Calculated properties

[DFT (LDA)] monoclinic KAgNa₂Ti₂O₆ [C2, no. 5] (remark: doubtful: it includes the strain energy of another functional's geometry): mixing energy relative to KNaTiO₃ and AgNaTiO₃ in the C2/c structure = 5.463 meV/atom